Computed values

We ran r2SCAN+rVV10 on RbScMo2O8 in P-3m1 and found that its shear modulus μ is 21 GPa and its elastic modulus is 53 GPa.

We ran r2SCAN meta-GGA on germanium (Ge) in P43212 and found that its shear modulus μ is 55 GPa and its elastic modulus is 127 GPa. In experiments on Ge (Fd-3m), the shear modulus is 55 GPa (polycrystal, 298 K) and the Young's modulus is 133 GPa (polycrystal, 298 K).